Calculated properties

At the DFT (PBEsol) level, the band of the rock of CH3 bonded to C (mixed with the C-C stretch of CH3 bonded to C; the higher in wavenumber of 2 such; 3 modes per cell) at the reacting site after the step Si-H* + Hf(NEtMe)4 → Si-Hf(NEtMe)3* + HNEtMe on fully H-covered Si(111) surface (one terminal H per first-layer Si) (1.2 nm² cell) (remark: the product may have lower forms) shows an intensity-weighted centroid of the harmonic frequencies of 1045 cm⁻¹.

According to r2SCAN+rVV10, a shorted capacitor of wurtzite GaN (0001) between WSi2(110) electrodes (8 cation planes thick, tetragonal WSi2 strained to fit the film, abrupt single-domain model, planes counted from the interface that the polarization points away from) (remark: not checked against measurements; the electrode is strained by up to 6.1%; an electrode reconstructed) has a polar cation–anion off-centring along the film normal in cation layer 1 of 0.66 Å, a polar cation–anion off-centring along the film normal in cation layer 2 of 0.65 Å, a polar cation–anion off-centring along the film normal in cation layer 3 of 0.65 Å, a polar cation–anion off-centring along the film normal in cation layer 4 of 0.65 Å, a polar cation–anion off-centring along the film normal in cation layer 5 of 0.65 Å and a polar cation–anion off-centring along the film normal in cation layer 6 of 0.65 Å.

At the r2SCAN meta-GGA level, a Ga atom (bonded to 4 O at 1.81 to 1.90 Å) in amorphous InGaZnO₄ (defect-free, quenched sample 3) (remark: such values missed their lab check; a learned potential made the glass) shows a ⁷¹Ga quadrupolar coupling constant C_Q of 10.5 MHz and a quadrupole asymmetry parameter η of 0.59.

At the PBE0-D3(BJ) on r2SCAN+rVV10 geometries level, the reaction Si-N + HF → Si-F + H-N of one molecule with one Si-N bond in a-Si₃N₄ (at one 1.66 Å bond picked for a low transition state, with the attacked Si bonded to 4 N, and the leaving N to 3 Si at angles of 113° and 121° to the bond) (remark: a learned potential made the glass; the attacked bond doesn't fully break) shows a computed transition-state band gap at Γ of 5.31 eV and a computed Eg(Γ) of the product cell of 5.28 eV.